Relaxed structures from a DFT study of the reaction O-H* + O-SiH2(NEt2)* → (O)2SiH2* + HNEt2 (later ligand exchange; following O-H* + SiH2(NEt2)2 → O-SiH2(NEt2)* + HNEt2; the grafted Si is bonded to one O of the surface) on hydroxylated monoclinic HfO2(001), with 7.6 bridging OH per nm²

They can include metastable forms, forms that only their symmetry keeps from distorting, and reference structures, such as a clean host or a free molecule. Many lattices were held, and may come from another functional. Learned potentials proposed many of the starting structures, and made any amorphous part.

A slab (4 C, 27 H, 32 Hf, 1 N, 72 O and 1 Si atoms), relaxed in r2SCAN+rVV10 with the first 36 atoms held:
137
Lattice="10.179 0 0 0 10.3684 0 0 0 30" pbc="T T F"
H 3.292 1.962 6
H 8.381 1.962 6.001
H 3.289 7.146 6
H 8.379 7.145 6
O 3.831 1.323 6.473
O 8.92 1.324 6.473
O 3.829 6.508 6.472
O 8.919 6.507 6.472
H 0.565 0.193 6.641
H 5.654 0.192 6.641
H 0.564 5.377 6.64
H 5.653 5.374 6.643
O 4.339 3.886 6.775
O 9.429 3.885 6.775
O 4.34 9.07 6.774
O 9.429 9.07 6.774
O 1.188 0.791 7.1
O 6.277 0.791 7.099
O 1.187 5.975 7.099
O 6.276 5.973 7.1
Hf 2.993 4.966 7.691
Hf 8.083 4.966 7.691
Hf 2.994 10.15 7.691
Hf 8.083 10.15 7.691
Hf 5.069 2.406 7.925
Hf 10.158 2.406 7.924
Hf 5.069 7.59 7.924
Hf 10.158 7.59 7.924
O 1.733 3.438 8.218
O 6.823 3.437 8.218
O 1.733 8.621 8.218
O 6.823 8.621 8.218
O 3.591 1.225 9.029
O 8.681 1.225 9.029
O 3.592 6.409 9.028
O 8.681 6.409 9.028
O 4.035 3.884 9.304
O 9.121 3.888 9.308
O 4.034 9.071 9.305
O 9.121 9.071 9.31
O 0.811 1.648 9.83
O 5.906 1.638 9.822
O 0.811 6.833 9.829
O 5.906 6.824 9.819
Hf 2.465 2.771 10.196
Hf 7.552 2.77 10.195
Hf 2.462 7.959 10.195
Hf 7.551 7.955 10.196
Hf 4.695 0.217 10.649
Hf 4.701 5.399 10.646
Hf 9.788 0.218 10.653
Hf 9.784 5.406 10.65
O 1.3 4.268 10.928
O 6.386 4.253 10.941
O 1.296 9.446 10.94
O 6.382 9.437 10.946
O 3.13 1.326 11.589
O 8.218 1.33 11.597
O 3.13 6.511 11.591
O 8.217 6.517 11.59
O 3.624 3.836 11.863
O 8.71 3.845 11.87
O 3.614 9.025 11.865
O 8.705 9.026 11.878
O 0.358 0.899 12.525
O 5.46 0.914 12.511
O 0.352 6.085 12.529
O 5.461 6.098 12.502
Hf 2.048 4.942 12.801
Hf 7.146 4.95 12.815
Hf 2.056 10.134 12.816
Hf 7.14 10.134 12.811
Hf 4.295 2.397 13.264
Hf 9.377 2.408 13.258
Hf 4.265 7.562 13.253
Hf 9.36 7.58 13.273
O 0.878 3.484 13.591
O 5.954 3.518 13.634
O 0.849 8.693 13.619
O 5.909 8.721 13.626
O 2.745 1.267 14.154
O 7.799 1.285 14.168
O 7.803 6.449 14.153
O 2.681 6.453 14.155
O 3.175 3.931 14.419
O 3.165 9.106 14.436
O 8.271 3.944 14.454
O 8.226 9.123 14.45
O 10.111 1.755 15.222
O 4.993 6.879 15.184
O 5.044 1.734 15.26
O 10.066 6.965 15.281
Hf 1.701 2.732 15.51
Hf 6.784 2.777 15.547
Hf 1.654 7.961 15.531
Hf 6.664 8.025 15.541
Hf 8.854 0.24 15.744
Hf 3.828 0.147 15.788
Hf 3.73 5.387 15.761
Hf 8.781 5.455 15.793
O 0.456 4.384 16.271
O 5.551 4.39 16.341
O 0.505 9.642 16.289
O 5.479 9.428 16.41
O 2.427 1.252 16.686
H 1.067 4.981 16.748
H 6.17 5.055 16.724
O 2.412 6.488 16.706
O 7.372 6.511 16.7
H 1.153 10.293 16.652
O 7.626 1.378 16.753
O 2.899 3.832 16.982
O 7.991 3.919 17.034
O 2.878 9.018 17.023
O 8.107 9.042 17.012
H 8.604 3.245 17.346
H 3.472 8.301 17.273
H 3.462 3.166 17.388
H 5.229 1.672 17.848
H 5.857 9.689 17.915
Si 7.975 9.09 18.597
C 5.062 1.54 18.922
N 6.254 9.69 18.936
H 4.074 1.105 19.075
H 5.5 7.754 19.128
H 3.459 9.279 19.23
H 8.869 10.08 19.239
H 7.137 1.205 19.25
H 8.055 7.78 19.271
H 5.077 2.537 19.37
C 6.195 0.714 19.498
C 5.491 8.669 19.731
C 4.072 9.049 20.104
H 6.13 0.626 20.587
H 3.617 8.195 20.614
H 6.074 8.459 20.636
H 4.044 9.895 20.794

A slab (4 C, 27 H, 32 Hf, 1 N, 72 O and 1 Si atoms), relaxed in r2SCAN+rVV10 with the first 36 atoms held:
137
Lattice="10.179 0 0 0 10.3684 0 0 0 30" pbc="T T F"
H 3.292 1.962 6
H 8.381 1.962 6.001
H 3.289 7.146 6
H 8.379 7.145 6
O 3.831 1.323 6.473
O 8.92 1.324 6.473
O 3.829 6.508 6.472
O 8.919 6.507 6.472
H 0.565 0.193 6.641
H 5.654 0.192 6.641
H 0.564 5.377 6.64
H 5.653 5.374 6.643
O 4.339 3.886 6.775
O 9.429 3.885 6.775
O 4.34 9.07 6.774
O 9.429 9.07 6.774
O 1.188 0.791 7.1
O 6.277 0.791 7.099
O 1.187 5.975 7.099
O 6.276 5.973 7.1
Hf 2.993 4.966 7.691
Hf 8.083 4.966 7.691
Hf 2.994 10.15 7.691
Hf 8.083 10.15 7.691
Hf 5.069 2.406 7.925
Hf 10.158 2.406 7.924
Hf 5.069 7.59 7.924
Hf 10.158 7.59 7.924
O 1.733 3.438 8.218
O 6.823 3.437 8.218
O 1.733 8.621 8.218
O 6.823 8.621 8.218
O 3.591 1.225 9.029
O 8.681 1.225 9.029
O 3.592 6.409 9.028
O 8.681 6.409 9.028
O 4.034 3.884 9.305
O 9.122 3.888 9.308
O 4.034 9.072 9.307
O 9.122 9.072 9.311
O 0.81 1.648 9.834
O 5.903 1.643 9.828
O 0.811 6.834 9.831
O 5.904 6.829 9.823
Hf 2.464 2.771 10.197
Hf 7.553 2.77 10.196
Hf 2.461 7.96 10.196
Hf 7.551 7.957 10.196
Hf 4.7 5.398 10.645
Hf 4.696 0.217 10.651
Hf 9.788 0.218 10.658
Hf 9.786 5.404 10.65
O 1.3 4.267 10.931
O 6.388 4.254 10.938
O 1.296 9.448 10.942
O 6.39 9.45 10.94
O 3.131 1.327 11.592
O 8.215 1.33 11.606
O 3.127 6.509 11.592
O 8.219 6.516 11.587
O 3.623 3.836 11.866
O 8.711 3.841 11.871
O 3.614 9.024 11.864
O 8.707 9.026 11.881
O 0.354 0.896 12.535
O 5.456 0.91 12.525
O 0.352 6.082 12.53
O 5.456 6.086 12.501
Hf 2.045 4.938 12.807
Hf 7.15 4.954 12.809
Hf 2.059 10.136 12.819
Hf 7.142 10.136 12.812
Hf 4.261 7.556 13.245
Hf 4.289 2.398 13.268
Hf 9.371 2.404 13.269
Hf 9.369 7.583 13.271
O 0.873 3.477 13.595
O 5.954 3.521 13.636
O 0.856 8.695 13.622
O 5.93 8.689 13.585
O 7.812 6.449 14.145
O 2.743 1.269 14.156
O 7.789 1.282 14.191
O 2.678 6.452 14.158
O 3.171 3.932 14.422
O 8.268 3.948 14.45
O 3.174 9.106 14.433
O 8.237 9.126 14.454
O 10.091 1.754 15.244
O 4.993 6.872 15.174
O 5.031 1.767 15.275
O 10.075 6.974 15.278
Hf 1.698 2.724 15.516
Hf 6.771 2.802 15.532
Hf 1.667 7.965 15.539
Hf 6.645 8.039 15.519
Hf 3.843 0.14 15.795
Hf 8.851 0.216 15.761
Hf 3.725 5.389 15.765
Hf 8.789 5.473 15.784
O 0.455 4.385 16.276
O 5.504 9.462 16.32
O 0.503 9.645 16.288
O 5.561 4.406 16.35
H 1.155 10.303 16.64
O 2.411 1.249 16.686
H 1.068 4.986 16.746
H 6.178 5.082 16.721
O 2.405 6.486 16.708
O 7.398 6.532 16.701
O 7.612 1.391 16.777
O 2.899 3.83 16.983
O 8.008 3.92 17.024
O 2.89 9.027 17.029
O 8.067 9.068 17.047
H 8.676 3.263 17.252
H 3.468 3.165 17.382
H 3.473 8.332 17.353
H 5.011 1.703 17.879
H 7.073 0.754 18.072
Si 7.468 8.879 18.516
H 6.254 8.065 18.69
N 6.949 0.225 19.017
C 4.847 1.611 18.959
H 3.769 1.538 19.121
H 4.987 9.852 19.088
H 7.647 2.89 19.325
H 8.933 0.69 19.449
H 5.219 2.527 19.419
C 5.526 0.353 19.471
H 8.497 8.514 19.518
C 7.962 0.831 19.937
C 7.746 2.3 20.24
H 5.515 0.297 20.565
H 8.609 2.675 20.794
H 7.978 0.236 20.857
H 6.863 2.461 20.861

A slab (4 C, 27 H, 32 Hf, 1 N, 72 O and 1 Si atoms), relaxed in r2SCAN+rVV10 with the first 36 atoms held:
137
Lattice="10.179 0 0 0 10.3684 0 0 0 30" pbc="T T F"
H 3.292 1.962 6
H 8.381 1.962 6.001
H 3.289 7.146 6
H 8.379 7.145 6
O 3.831 1.323 6.473
O 8.92 1.324 6.473
O 3.829 6.508 6.472
O 8.919 6.507 6.472
H 0.565 0.193 6.641
H 5.654 0.192 6.641
H 0.564 5.377 6.64
H 5.653 5.374 6.643
O 4.339 3.886 6.775
O 9.429 3.885 6.775
O 4.34 9.07 6.774
O 9.429 9.07 6.774
O 1.188 0.791 7.1
O 6.277 0.791 7.099
O 1.187 5.975 7.099
O 6.276 5.973 7.1
Hf 2.993 4.966 7.691
Hf 8.083 4.966 7.691
Hf 2.994 10.15 7.691
Hf 8.083 10.15 7.691
Hf 5.069 2.406 7.925
Hf 10.158 2.406 7.924
Hf 5.069 7.59 7.924
Hf 10.158 7.59 7.924
O 1.733 3.438 8.218
O 6.823 3.437 8.218
O 1.733 8.621 8.218
O 6.823 8.621 8.218
O 3.591 1.225 9.029
O 8.681 1.225 9.029
O 3.592 6.409 9.028
O 8.681 6.409 9.028
O 4.035 3.888 9.306
O 9.122 3.886 9.305
O 4.034 9.072 9.307
O 9.123 9.074 9.305
O 5.903 1.641 9.831
O 0.808 1.651 9.838
O 0.81 6.834 9.833
O 5.901 6.831 9.829
Hf 2.466 2.771 10.194
Hf 7.552 2.772 10.198
Hf 2.464 7.957 10.199
Hf 7.554 7.955 10.193
Hf 9.79 5.396 10.647
Hf 4.693 0.216 10.655
Hf 9.786 0.216 10.656
Hf 4.696 5.404 10.651
O 1.303 4.262 10.931
O 6.39 4.267 10.934
O 1.301 9.455 10.933
O 6.377 9.434 10.953
O 3.125 1.326 11.595
O 8.211 1.327 11.602
O 3.127 6.51 11.593
O 8.219 6.507 11.586
O 3.623 3.837 11.861
O 8.713 3.833 11.862
O 3.621 9.023 11.867
O 8.702 9.016 11.854
O 0.34 0.884 12.548
O 5.447 0.903 12.527
O 0.353 6.063 12.525
O 5.451 6.093 12.53
Hf 2.055 4.943 12.804
Hf 7.148 4.955 12.805
Hf 2.051 10.13 12.815
Hf 7.144 10.136 12.804
Hf 4.269 2.395 13.264
Hf 9.375 2.409 13.274
Hf 4.287 7.589 13.274
Hf 9.366 7.569 13.252
O 0.873 3.481 13.606
O 5.958 3.49 13.597
O 0.868 8.662 13.588
O 5.934 8.733 13.662
O 2.703 1.275 14.161
O 7.795 1.28 14.188
O 2.706 6.461 14.15
O 7.79 6.471 14.15
O 3.167 3.945 14.419
O 8.257 3.957 14.412
O 3.165 9.122 14.42
O 8.29 9.117 14.4
O 10.07 6.939 15.245
O 4.979 1.791 15.254
O 10.057 1.793 15.301
O 4.962 6.978 15.268
Hf 1.685 2.741 15.533
Hf 6.75 2.763 15.489
Hf 1.663 7.932 15.512
Hf 6.736 8.01 15.569
Hf 8.841 0.165 15.747
Hf 3.795 0.163 15.784
Hf 3.737 5.408 15.762
Hf 8.805 5.42 15.776
O 5.593 4.434 16.244
O 0.493 9.605 16.245
O 0.464 4.392 16.305
O 5.559 9.68 16.441
H 6.217 5.119 16.604
O 7.355 1.206 16.74
O 2.447 1.281 16.715
H 1.085 5.019 16.737
O 7.398 6.449 16.671
O 2.368 6.458 16.692
H 1.106 10.212 16.714
O 7.881 9.15 16.927
O 8.005 3.795 16.951
O 2.916 3.852 16.973
O 2.882 8.997 16.974
H 8.643 3.184 17.333
H 3.436 8.329 17.392
H 3.428 3.206 17.465
Si 6.72 10.107 17.822
H 4.911 1.625 17.926
H 5.47 3.922 18.475
H 6.087 9.002 18.638
N 5.386 1.113 18.675
H 3.895 10.027 18.782
H 7.703 0.197 18.875
H 7.132 2.19 19.084
H 2.749 1.843 19.351
C 4.351 0.381 19.46
C 6.122 2.134 19.489
C 5.5 3.519 19.49
H 4.494 3.548 19.911
C 3.263 1.228 20.096
H 6.131 4.194 20.075
H 4.899 10.177 20.211
H 2.517 0.557 20.531
H 6.205 1.721 20.498
H 3.639 1.866 20.897

A slab (4 C, 27 H, 32 Hf, 1 N, 72 O and 1 Si atoms), relaxed in r2SCAN+rVV10 with the first 36 atoms held:
137
Lattice="10.179 0 0 0 10.3684 0 0 0 30" pbc="T T F"
H 3.292 1.962 6
H 8.381 1.962 6.001
H 3.289 7.146 6
H 8.379 7.145 6
O 3.831 1.323 6.473
O 8.92 1.324 6.473
O 3.829 6.508 6.472
O 8.919 6.507 6.472
H 0.565 0.193 6.641
H 5.654 0.192 6.641
H 0.564 5.377 6.64
H 5.653 5.374 6.643
O 4.339 3.886 6.775
O 9.429 3.885 6.775
O 4.34 9.07 6.774
O 9.429 9.07 6.774
O 1.188 0.791 7.1
O 6.277 0.791 7.099
O 1.187 5.975 7.099
O 6.276 5.973 7.1
Hf 2.993 4.966 7.691
Hf 8.083 4.966 7.691
Hf 2.994 10.15 7.691
Hf 8.083 10.15 7.691
Hf 5.069 2.406 7.925
Hf 10.158 2.406 7.924
Hf 5.069 7.59 7.924
Hf 10.158 7.59 7.924
O 1.733 3.438 8.218
O 6.823 3.437 8.218
O 1.733 8.621 8.218
O 6.823 8.621 8.218
O 3.591 1.225 9.029
O 8.681 1.225 9.029
O 3.592 6.409 9.028
O 8.681 6.409 9.028
O 4.035 3.887 9.304
O 9.121 3.886 9.304
O 4.031 9.072 9.315
O 9.125 9.072 9.307
O 0.813 1.648 9.833
O 5.903 1.638 9.828
O 0.809 6.835 9.83
O 5.906 6.824 9.822
Hf 2.468 2.771 10.196
Hf 7.552 2.768 10.193
Hf 2.456 7.962 10.202
Hf 7.554 7.954 10.194
Hf 4.694 5.406 10.648
Hf 9.784 5.399 10.645
Hf 4.693 0.22 10.657
Hf 9.799 0.213 10.656
O 1.303 4.266 10.924
O 6.377 4.253 10.941
O 6.377 9.434 10.946
O 1.308 9.453 10.951
O 3.125 1.326 11.605
O 8.22 1.323 11.594
O 3.127 6.515 11.592
O 8.219 6.509 11.586
O 3.624 3.829 11.859
O 8.698 3.838 11.858
O 3.617 9.035 11.893
O 8.71 9.02 11.86
O 0.357 0.889 12.538
O 5.454 0.912 12.522
O 0.36 6.077 12.514
O 5.45 6.107 12.516
Hf 2.057 4.947 12.793
Hf 7.13 4.941 12.801
Hf 7.14 10.129 12.802
Hf 2.073 10.149 12.851
Hf 9.391 7.58 13.248
Hf 4.275 2.388 13.278
Hf 9.355 2.389 13.254
Hf 4.265 7.59 13.274
O 0.848 3.5 13.582
O 5.934 3.508 13.635
O 0.892 8.67 13.604
O 5.923 8.725 13.644
O 7.804 6.463 14.134
O 2.725 1.294 14.189
O 7.765 1.265 14.16
O 2.694 6.474 14.154
O 8.252 3.944 14.421
O 3.158 3.953 14.393
O 8.271 9.102 14.412
O 3.189 9.161 14.512
O 10.043 1.775 15.212
O 5.002 6.905 15.209
O 10.077 6.938 15.239
O 4.987 1.742 15.326
Hf 1.64 2.751 15.48
Hf 6.761 2.768 15.543
Hf 6.776 7.89 15.456
Hf 1.654 7.957 15.535
Hf 3.729 5.394 15.749
Hf 8.814 0.205 15.755
Hf 8.835 5.391 15.772
Hf 3.749 0.216 15.967
O 0.492 4.402 16.307
O 5.549 4.399 16.331
O 0.437 9.598 16.259
O 5.483 9.444 16.544
H 1.064 10.282 16.618
O 2.176 1.212 16.658
O 7.571 1.367 16.721
H 1.117 5.045 16.715
H 6.18 5.047 16.723
O 2.38 6.446 16.698
O 7.422 6.43 16.652
O 2.947 3.773 16.922
O 8.01 3.873 16.994
O 7.874 9.079 16.976
O 2.811 8.989 17.056
H 3.675 3.193 17.17
H 8.545 3.179 17.391
H 3.358 8.304 17.456
Si 6.528 9.459 17.836
H 5.509 2.555 18.215
H 3.144 1.522 18.38
N 4.043 1.108 18.629
H 6.645 0.261 18.701
H 6.155 8.29 18.681
C 4.963 2.178 19.088
H 3.027 9.766 19.19
H 3.485 3.773 19.254
C 3.765 0.065 19.639
H 5.724 1.716 19.722
C 4.327 3.362 19.814
H 4.681 9.852 19.789
H 5.073 4.156 19.917
H 3.975 3.101 20.812
H 2.37 1.172 20.888
C 3.255 0.539 20.994
H 4.012 1.094 21.553
H 2.976 10.038 21.596

A slab (4 C, 27 H, 32 Hf, 1 N, 72 O and 1 Si atoms), relaxed in r2SCAN+rVV10 with the first 36 atoms held:
137
Lattice="10.179 0 0 0 10.3684 0 0 0 30" pbc="T T F"
H 3.292 1.962 6
H 8.381 1.962 6.001
H 3.289 7.146 6
H 8.379 7.145 6
O 3.831 1.323 6.473
O 8.92 1.324 6.473
O 3.829 6.508 6.472
O 8.919 6.507 6.472
H 0.565 0.193 6.641
H 5.654 0.192 6.641
H 0.564 5.377 6.64
H 5.653 5.374 6.643
O 4.339 3.886 6.775
O 9.429 3.885 6.775
O 4.34 9.07 6.774
O 9.429 9.07 6.774
O 1.188 0.791 7.1
O 6.277 0.791 7.099
O 1.187 5.975 7.099
O 6.276 5.973 7.1
Hf 2.993 4.966 7.691
Hf 8.083 4.966 7.691
Hf 2.994 10.15 7.691
Hf 8.083 10.15 7.691
Hf 5.069 2.406 7.925
Hf 10.158 2.406 7.924
Hf 5.069 7.59 7.924
Hf 10.158 7.59 7.924
O 1.733 3.438 8.218
O 6.823 3.437 8.218
O 1.733 8.621 8.218
O 6.823 8.621 8.218
O 3.591 1.225 9.029
O 8.681 1.225 9.029
O 3.592 6.409 9.028
O 8.681 6.409 9.028
O 4.035 3.887 9.304
O 9.121 3.886 9.307
O 4.032 9.07 9.31
O 9.121 9.072 9.31
O 0.813 1.645 9.829
O 5.905 1.64 9.826
O 0.812 6.83 9.827
O 5.905 6.827 9.822
Hf 2.466 2.771 10.195
Hf 7.553 2.771 10.198
Hf 2.46 7.958 10.199
Hf 7.552 7.954 10.197
Hf 4.696 5.404 10.649
Hf 9.786 5.4 10.65
Hf 4.697 0.217 10.653
Hf 9.788 0.219 10.653
O 1.298 4.261 10.934
O 6.386 4.263 10.937
O 1.296 9.445 10.944
O 6.381 9.434 10.95
O 3.129 1.326 11.597
O 8.218 1.327 11.596
O 3.128 6.514 11.594
O 8.219 6.512 11.592
O 3.624 3.835 11.857
O 8.706 3.84 11.869
O 3.615 9.028 11.877
O 8.708 9.025 11.876
O 0.361 0.905 12.525
O 5.458 0.91 12.512
O 0.36 6.086 12.518
O 5.454 6.105 12.517
Hf 2.055 4.946 12.802
Hf 7.139 4.947 12.805
Hf 2.054 10.136 12.82
Hf 7.144 10.136 12.812
Hf 4.284 2.392 13.263
Hf 9.374 2.398 13.273
Hf 4.267 7.581 13.271
Hf 9.381 7.58 13.263
O 0.857 3.511 13.612
O 5.951 3.5 13.606
O 0.861 8.688 13.615
O 5.915 8.739 13.651
O 2.719 1.281 14.167
O 7.79 1.269 14.166
O 2.692 6.464 14.161
O 7.785 6.473 14.154
O 3.175 3.943 14.398
O 8.256 3.952 14.436
O 3.16 9.13 14.457
O 8.263 9.105 14.452
O 10.08 1.762 15.236
O 4.99 6.935 15.222
O 10.08 6.93 15.248
O 5.013 1.724 15.265
Hf 1.683 2.759 15.522
Hf 6.752 2.788 15.533
Hf 6.755 7.922 15.485
Hf 1.653 7.951 15.545
Hf 3.724 0.208 15.819
Hf 8.822 0.227 15.775
Hf 3.728 5.383 15.765
Hf 8.818 5.407 15.79
O 0.446 4.386 16.331
O 5.585 4.441 16.265
O 0.433 9.584 16.303
O 5.442 9.505 16.522
O 2.305 1.234 16.691
O 7.582 1.408 16.724
H 1.091 5.006 16.733
H 6.2 5.093 16.674
O 2.4 6.487 16.715
O 7.428 6.483 16.682
H 1.063 10.216 16.723
O 2.936 3.806 16.879
O 7.982 3.906 17.021
O 2.838 9.038 17.031
O 7.82 9.168 17.045
H 8.531 3.206 17.389
H 3.396 8.355 17.417
Si 6.449 9.596 17.835
H 3.043 3.578 17.866
H 6.36 0.474 18.619
H 5.359 3.235 18.598
H 4.332 5.599 18.599
H 6.091 8.475 18.752
H 3.907 1.264 19.072
H 5.996 5.51 19.207
H 2.226 1.576 19.422
N 3.457 3.256 19.432
C 4.967 5.197 19.397
C 4.863 3.684 19.466
C 3.243 1.834 19.732
H 2.917 3.823 20.082
H 4.632 5.662 20.33
H 5.387 3.319 20.361
C 3.472 1.441 21.185
H 3.269 0.376 21.326
H 4.5 1.627 21.506
H 2.802 1.997 21.848

A slab (4 C, 27 H, 32 Hf, 1 N, 72 O and 1 Si atoms), relaxed in r2SCAN+rVV10 with the first 36 atoms held:
137
Lattice="10.179 0 0 0 10.3684 0 0 0 30" pbc="T T F"
H 3.292 1.962 6
H 8.381 1.962 6.001
H 3.289 7.146 6
H 8.379 7.145 6
O 3.831 1.323 6.473
O 8.92 1.324 6.473
O 3.829 6.508 6.472
O 8.919 6.507 6.472
H 0.565 0.193 6.641
H 5.654 0.192 6.641
H 0.564 5.377 6.64
H 5.653 5.374 6.643
O 4.339 3.886 6.775
O 9.429 3.885 6.775
O 4.34 9.07 6.774
O 9.429 9.07 6.774
O 1.188 0.791 7.1
O 6.277 0.791 7.099
O 1.187 5.975 7.099
O 6.276 5.973 7.1
Hf 2.993 4.966 7.691
Hf 8.083 4.966 7.691
Hf 2.994 10.15 7.691
Hf 8.083 10.15 7.691
Hf 5.069 2.406 7.925
Hf 10.158 2.406 7.924
Hf 5.069 7.59 7.924
Hf 10.158 7.59 7.924
O 1.733 3.438 8.218
O 6.823 3.437 8.218
O 1.733 8.621 8.218
O 6.823 8.621 8.218
O 3.591 1.225 9.029
O 8.681 1.225 9.029
O 3.592 6.409 9.028
O 8.681 6.409 9.028
O 4.034 3.887 9.3
O 9.122 3.885 9.303
O 4.03 9.069 9.311
O 9.126 9.075 9.308
O 0.81 1.646 9.839
O 5.902 1.643 9.827
O 0.811 6.832 9.831
O 5.904 6.831 9.822
Hf 2.467 2.772 10.192
Hf 7.552 2.769 10.195
Hf 2.459 7.961 10.205
Hf 7.555 7.955 10.191
Hf 4.692 5.407 10.646
Hf 9.788 5.394 10.643
Hf 4.695 0.215 10.652
Hf 9.793 0.215 10.664
O 1.294 4.254 10.933
O 6.385 4.264 10.926
O 6.387 9.445 10.934
O 1.303 9.453 10.953
O 3.121 1.325 11.606
O 8.216 1.327 11.608
O 3.122 6.514 11.596
O 8.22 6.506 11.583
O 3.616 3.837 11.844
O 8.704 3.833 11.859
O 3.624 9.031 11.884
O 8.708 9.015 11.859
O 5.457 0.906 12.505
O 0.359 6.069 12.513
O 5.449 6.102 12.506
O 0.342 0.886 12.567
Hf 2.056 4.944 12.799
Hf 7.14 4.963 12.785
Hf 2.065 10.133 12.847
Hf 7.141 10.13 12.795
Hf 9.393 7.57 13.248
Hf 4.252 2.377 13.25
Hf 9.355 2.402 13.281
Hf 4.283 7.589 13.283
O 0.832 3.511 13.623
O 5.925 3.516 13.595
O 0.889 8.659 13.6
O 5.972 8.69 13.613
O 7.814 6.463 14.143
O 2.685 1.295 14.193
O 7.763 1.261 14.204
O 2.697 6.465 14.16
O 3.158 3.942 14.384
O 8.224 3.958 14.4
O 8.32 9.103 14.412
O 3.183 9.148 14.478
O 4.99 1.739 15.179
O 5.012 6.896 15.206
O 10.094 6.928 15.245
O 9.981 1.821 15.31
Hf 1.645 2.765 15.536
Hf 6.697 2.813 15.46
Hf 1.683 7.949 15.536
Hf 6.769 7.924 15.508
Hf 8.835 0.154 15.745
Hf 3.73 5.375 15.748
Hf 8.83 5.4 15.767
Hf 3.723 0.259 15.906
O 0.446 9.611 16.238
O 5.598 4.436 16.259
O 5.442 9.391 16.305
O 0.444 4.409 16.371
H 1.075 10.301 16.607
O 2.181 1.221 16.702
H 1.099 5.052 16.722
H 6.219 5.098 16.651
O 2.406 6.471 16.71
O 7.46 6.45 16.694
O 7.269 1.239 16.775
O 2.95 3.779 16.853
O 7.999 3.776 16.923
O 7.722 9.256 16.931
O 2.826 9.036 17.048
H 8.605 3.175 17.364
H 3.399 8.366 17.434
Si 6.366 10.299 17.374
H 4.999 0.855 17.53
H 2.984 3.64 17.868
H 4.265 5.711 18.524
H 5.226 3.313 18.657
H 6.391 10.053 18.834
H 5.925 5.605 19.15
H 3.67 1.42 19.217
C 4.886 5.33 19.345
N 3.312 3.45 19.448
H 2.004 1.835 19.534
C 4.733 3.827 19.49
C 3.032 2.059 19.835
H 2.78 4.082 20.043
H 4.557 5.853 20.25
H 5.223 3.494 20.415
C 3.227 1.755 21.313
H 2.971 0.712 21.52
H 4.261 1.908 21.631
H 2.582 2.385 21.933

A slab (4 C, 27 H, 32 Hf, 1 N, 72 O and 1 Si atoms), relaxed in r2SCAN+rVV10 with the first 36 atoms held:
137
Lattice="10.179 0 0 0 10.3684 0 0 0 30" pbc="T T F"
H 3.292 1.962 6
H 8.381 1.962 6.001
H 3.289 7.146 6
H 8.379 7.145 6
O 3.831 1.323 6.473
O 8.92 1.324 6.473
O 3.829 6.508 6.472
O 8.919 6.507 6.472
H 0.565 0.193 6.641
H 5.654 0.192 6.641
H 0.564 5.377 6.64
H 5.653 5.374 6.643
O 4.339 3.886 6.775
O 9.429 3.885 6.775
O 4.34 9.07 6.774
O 9.429 9.07 6.774
O 1.188 0.791 7.1
O 6.277 0.791 7.099
O 1.187 5.975 7.099
O 6.276 5.973 7.1
Hf 2.993 4.966 7.691
Hf 8.083 4.966 7.691
Hf 2.994 10.15 7.691
Hf 8.083 10.15 7.691
Hf 5.069 2.406 7.925
Hf 10.158 2.406 7.924
Hf 5.069 7.59 7.924
Hf 10.158 7.59 7.924
O 1.733 3.438 8.218
O 6.823 3.437 8.218
O 1.733 8.621 8.218
O 6.823 8.621 8.218
O 3.591 1.225 9.029
O 8.681 1.225 9.029
O 3.592 6.409 9.028
O 8.681 6.409 9.028
O 4.034 3.887 9.3
O 9.122 3.884 9.303
O 4.031 9.069 9.311
O 9.126 9.075 9.307
O 0.811 1.646 9.838
O 5.902 1.643 9.826
O 0.811 6.832 9.83
O 5.904 6.831 9.822
Hf 2.466 2.772 10.192
Hf 7.553 2.769 10.195
Hf 2.459 7.961 10.205
Hf 7.555 7.955 10.191
Hf 4.692 5.407 10.645
Hf 9.788 5.395 10.643
Hf 4.695 0.216 10.651
Hf 9.794 0.216 10.664
O 1.295 4.254 10.934
O 6.385 4.264 10.927
O 6.387 9.445 10.934
O 1.304 9.454 10.953
O 3.121 1.326 11.605
O 8.217 1.327 11.608
O 3.123 6.515 11.596
O 8.221 6.507 11.583
O 3.617 3.838 11.846
O 8.705 3.833 11.859
O 3.625 9.032 11.885
O 8.709 9.016 11.859
O 5.458 0.907 12.505
O 0.36 6.07 12.512
O 5.45 6.103 12.505
O 0.343 0.887 12.566
Hf 2.056 4.944 12.8
Hf 7.141 4.964 12.785
Hf 2.066 10.133 12.846
Hf 7.141 10.13 12.795
Hf 9.395 7.57 13.248
Hf 4.254 2.378 13.251
Hf 9.357 2.402 13.28
Hf 4.284 7.589 13.283
O 0.832 3.513 13.625
O 5.925 3.519 13.596
O 0.89 8.661 13.601
O 5.972 8.69 13.614
O 7.816 6.463 14.143
O 2.687 1.295 14.192
O 7.765 1.261 14.204
O 2.699 6.465 14.161
O 3.157 3.942 14.387
O 8.225 3.957 14.4
O 8.32 9.103 14.412
O 3.184 9.147 14.479
O 4.993 1.738 15.177
O 5.015 6.893 15.206
O 10.098 6.926 15.243
O 9.984 1.82 15.31
Hf 1.648 2.764 15.538
Hf 6.699 2.814 15.459
Hf 1.686 7.949 15.536
Hf 6.771 7.923 15.509
Hf 8.837 0.154 15.744
Hf 3.731 5.375 15.752
Hf 8.833 5.4 15.767
Hf 3.725 0.258 15.904
O 0.447 9.609 16.24
O 5.599 4.434 16.262
O 5.443 9.389 16.306
O 0.446 4.407 16.374
H 1.075 10.295 16.613
O 2.188 1.222 16.702
H 1.1 5.043 16.738
H 6.219 5.092 16.659
O 2.412 6.475 16.713
O 7.466 6.452 16.694
O 7.272 1.24 16.773
O 2.953 3.778 16.861
O 7.999 3.777 16.925
O 7.723 9.257 16.931
O 2.826 9.04 17.049
H 8.608 3.177 17.364
H 3.391 8.37 17.446
Si 6.369 10.3 17.371
H 5.004 0.856 17.52
H 3.034 3.584 17.862
H 5.317 3.197 18.637
H 4.38 5.601 18.568
H 6.389 10.064 18.833
H 3.749 1.296 19.179
H 6.031 5.474 19.205
N 3.408 3.323 19.446
C 4.99 5.196 19.385
H 2.089 1.716 19.521
C 4.831 3.691 19.486
C 3.122 1.927 19.814
H 2.886 3.947 20.06
H 4.655 5.692 20.302
H 5.327 3.33 20.399
C 3.335 1.594 21.284
H 3.089 0.544 21.469
H 4.371 1.747 21.595
H 2.691 2.204 21.926
